GGA-PBEsol run on Y2Ru3Co (space group R-3m) finished: maximum atom-resolved spin moment = 0.000 μB
LDA run on Mg4GeSiO8 (space group Ima2), Ag replacing Mg (Ag_Mg) (site 1 of 4), 1 in 8 finished: maximum atom-resolved spin moment = 0.399 μB